Calculations on a Zn atom (neighbours O at 2.01, 2.03, 2.06 and 2.09 Å; H at 1.90 Å; nearest metal Zn at 2.86 Å; 1.9 Å from the defect) at an O vacancy holding one H (charge +1; as H on metal; the missing O was bonded to 1 In, 2 Ga and 1 Zn; nearest metals Zn at 2.0 Å, Ga at 2.2 Å, In at 2.3 Å, Zn at 3.3 Å and Ga at 3.4 Å) in amorphous InGaZnO4 with LAK on r²SCAN geometries (remark: such values missed their lab check; a learned potential made the glass; includes a lasting rearrangement of the glass) yield a quadrupole coupling C_Q of ⁶⁷Zn of 13.6 MHz and a field-gradient asymmetry η of 0.65.